Calculated properties

Within HSE06, GaSrN (space group P4/nmm) (under uniaxial strain of -3% in the [100] direction) is found to have a density of states within about 0.2 eV of the Fermi energy of 0.150 states/eV per atom, an E$_{strained}$ − E$_{unstrained}$ of 5.875 meV atom⁻¹ and a longitudinal stress in uniaxial tension (+) or compression (−) of -3.414 GPa.
In the lab, unstrained HgS (α (cinnabar, hexagonal), P3121) shows a band gap of 2.0 eV. Within HISS, cinnabar (HgS) (space group P3$_2$21) (sheared by +1.5% between the [0001] and [1$\bar{1}$00] axes) is found to have a computed bandgap energy of 2.99 eV.